Simulation summary

DFT-PBEsol predicts that the (110) surface of Cu [Fm-3m] (5.1 Å film) has a density of states within about 0.2 eV of the Fermi level of 0.351 states/eV per atom. DFT-PBEsol predicts that the (11-20) surface of V2CSi [R-3m] (8.6 Å film) has a surface energy of 2.62 J/m2. DFT-PBEsol predicts that rocksalt SrSe has a shear modulus (Hill average) of 29.21 GPa, a Young's modulus (Hill average) of 72.18 GPa, an elastic constant C11 of 106.9 GPa, an elastic constant C12 of 14.70 GPa, an elastic constant C44 of 21.34 GPa and a Poisson's ratio (Hill average) of 0.235. DFT-r2SCAN predicts that ZnAlGaSe₄ [I-4, tetragonal] has a volume of 24.2 Å³/atom. DFT-PBEsol gives IrPtO4 [Cmmm] a density of states within about 0.4 eV of the Fermi level of 0.545 states/eV per atom. HSE06@PBE predicts that K₄ZnP₂ [R-3m, rhombohedral] has a calculated band gap of 1.57 eV. PBE0@PBE gives a sheet of Hf2ZrSe6 [C2/m] (2 layers) an ionization energy of 6.22 eV. DFT-PBEsol predicts that ZrGeO₄ [I4₁/a, tetragonal] has a lattice constant a of 4.869 Å and a lattice constant c of 10.54 Å. In experiments on ZrGeO4 (I41/a), a = 4.87, c = 10.57 Å (scheelite type). WC gives TiTaC₂ [R-3m, rhombohedral] a density of states within about 0.2 eV of the Fermi level of 0.293 states/eV per atom and a mean Fermi velocity of 6.847 10⁵ m/s. DFT-PBE gives Zr-site Sc in ZrTiSi₄ [F222, orthorhombic] (1 in 6) a density of states within about 0.4 eV of the Fermi level of 0.390 states/eV per atom. PET-OMat-S (machine-learned potential) predicts that MnFe₂Co₄Ni₅ [Pmmm, orthorhombic] has an energy of formation of -0.04 eV/atom. DFT (LDA) predicts that the (100) Mg₃Zn₂O₅ surface [C2/m, monoclinic] (17.1 Å film) has a mean distance to the nearest neighbour of 2.018 Å, a distance between the film's outermost nuclei of 16.19 Å and a shortest distance between two atoms of 1.850 Å.